- orthorhombic hafnium titanium nitride Hf₂TiN (space group Cmmm, no. 65): DFT-r2SCAN formation energy -0.90 eV/atom